Calculated properties

Sr2GeO4 (P2_1/m) was studied in r2SCAN, where its mean Bader charge (Sr) equals 1.63 e, its mean Bader charge (Ge) equals 2.34 e and its mean Bader charge (O) equals -1.40 e. Within r2SCAN, Y2Co3Al9 intermetallic (Cmcm) is found to have a mean Bader charge (Y) of 1.47 e, a mean Bader charge (Co) of -3.52 e and a mean Bader charge (Al) of 0.85 e. Within r2SCAN, Pb13O10Br6 (C2/c) is found to have a mean Bader charge (Pb) of 1.27 e, a mean Bader charge (O) of -1.24 e and a mean Bader charge (Br) of -0.70 e. Within r²SCAN+U, the barium titanium oxide Ba2Ti6O13 (C2/m) is found to have a mean Bader charge (Ba) of 1.65 e, a mean Bader charge (Ti) of 2.25 e and a mean Bader charge (O) of -1.29 e. the thallium manganese bromide Tl3Mn2Br8 (C2/m) was studied in r²SCAN+U+rVV10, where its mean Bader charge (Tl) equals 0.76 e, its mean Bader charge (Mn) equals 1.32 e and its mean Bader charge (Br) equals -0.61 e. Within r²SCAN+rVV10, C2H6K3O8P (P-1) is found to have a mean Bader charge (K) of 0.88 e, a mean Bader charge (H) of 0.43 e, a mean Bader charge (C) of 1.11 e, a mean Bader charge (P) of 3.83 e and a mean Bader charge (O) of -1.41 e. Within r2SCAN, the tungsten platinum nitride W3Pt2N (P4_132) is found to have a mean Bader charge (W) of 1.13 e, a mean Bader charge (Pt) of -0.91 e and a mean Bader charge (N) of -1.58 e. UMn4Al8 intermetallic (I4/mmm) was studied in r2SCAN, where its mean Bader charge (U) equals 1.14 e, its mean Bader charge (Mn) equals -0.97 e and its mean Bader charge (Al) equals 0.34 e.